Task: estimate the HISS result for a Tc atom occupying a Zr lattice site (Tc_Zr) in monoclinic zirconia (spin-polarized, total moment 2 μB at charge state -3 and 1 μB at charge state -4, not the lowest-energy structure but a metastable one at charge state -4) (remark: one charge is never the lowest (negative U); the spin is unsure; one charge would lose its carrier to a band; this method missed its lab check).
Answer: transition level above valence band (-3/-4) 6.22 eV and transition level below conduction band (-3/-4) -0.08 eV

Q: What does r2SCAN+rVV10 give for a surface O atom (bonded to H and 2 Hf; donating an H bond to I; 0.1 Å above the adsorbate-free surface's top heavy atom) beside reacted HI (split into I (on Hf) and H (on O)) on bare monoclinic HfO2(-111) (coverage 0.76 per nm²) (remark: other products may be lower)?
A: The bond length O-H is 0.97 Å, the shortest bond length O-Hf is 2.14 Å, the longest bond length O-Hf is 2.17 Å and the hydrogen-bond length from H to its acceptor (donated to I) is 2.92 Å.